Simulation summary

DFT (PBEsol) predicts that SnSi2C3 (Cm) (remark: doubtful: it includes the strain energy of another functional's geometry) has a formation enthalpy of 0.2 eV atom⁻¹.

DFT (r2SCAN) gives MnFe2Ni3 (P2/m) (remark: doubtful: it includes the strain energy of another functional's geometry) a formation enthalpy of -0.1 eV atom⁻¹.

MACE-MPA-0 (machine-learned potential) gives SbTaBi2I2 (P-6m2) (remark: doubtful: it includes the strain energy of another functional's geometry) a formation enthalpy of 0.2 eV atom⁻¹.

BLYP predicts that Co3Pd (C2/m) has a formation enthalpy of 0.1 eV atom⁻¹.

LAK predicts that ZrTi3O8 (Immm) (remark: doubtful: it includes the strain energy of another functional's geometry) has a formation enthalpy of -3.5 eV atom⁻¹.

DFT (PBE) predicts that Ta2VN3 (P-62m) has a formation enthalpy of -1.1 eV atom⁻¹.

MACE-MPA-0 (machine-learned potential) predicts that Ge2Si3O10 (C2) has a formation enthalpy of -2.5 eV atom⁻¹.

DFT (r2SCAN) predicts that Ti3MoSi4 (Pm) has a formation enthalpy of -0.7 eV atom⁻¹.

DFT (r2SCAN) gives Sr2ZrRuO6 (I4/m) (remark: doubtful: it includes the strain energy of another functional's geometry) a formation enthalpy of -2.9 eV atom⁻¹.

DFT (PBEsol) predicts that Ti2TaNbW4 (P2/m) has a formation enthalpy of 0.0 eV atom⁻¹.

revPBE+D3 gives TlGaTe2 (R-3m) (remark: doubtful: it includes the strain energy of another functional's geometry) a formation enthalpy of -0.3 eV atom⁻¹.

DFT (PBEsol) gives Hf5Nb3C8 (P4/mmm) (P4/mmm ordering, 50% unlike pairs) a formation enthalpy of -0.9 eV atom⁻¹.

revTPSS predicts that Mo4SSe5Te2 (Pm) (remark: doubtful: it includes the strain energy of another functional's geometry) has a formation enthalpy of -0.6 eV atom⁻¹.

PET-OMat-S (machine-learned potential) gives Ta2WCrN2 (P4mm) a formation enthalpy of -0.8 eV atom⁻¹.

PBE+D3(BJ) gives HfVSe4 (C2/m) a formation enthalpy of -1.0 eV atom⁻¹.

PET-OMAD-S (machine-learned potential) predicts that In3Ga2AlAs6 (Cm) has a formation enthalpy of -0.3 eV atom⁻¹.